compound & case & theory & remark & E(+1/0) − E_V, with E_V of amorphous Si₃N₄ [eV] & E(0/-1) − E_V, with E_V of amorphous Si₃N₄ [eV] \\
\hline
P_Si near the SiO₂/Si₃N₄ interface & 0.9 Å from interface 2 in a-SiO₂, coordinated by 1 N and 3 O & r2SCAN & one site in one model; a metastable level in HSE06; the same calculation in HSE06 missed its lab check & 1.83 & 1.68 \\